a-InGaZnO₄ (cooling rate 270 K/ps), O atom (neighbours Ga at 1.88 Å (which has 4 O), In at 2.18 Å (6 O), In at 2.26 Å (5 O), In at 2.29 Å (5 O); 2.72 Å from the defect) at an O vacancy (charge 0; the missing O was bonded to 2 In and 2 Zn; nearest metals Zn at 1.5 Å, Zn at 1.9 Å, In at 1.9 Å, In at 2.4 Å and Ga at 3.5 Å) | r2SCAN with a full core hole (remark: such values missed their lab check; a learned potential made the glass) | change in oxygen K-edge X-ray absorption onset energy from that of the same atom without the defect -0.43 eV | O K-edge absorption centroid shift relative to the same atom without the defect -0.05 eV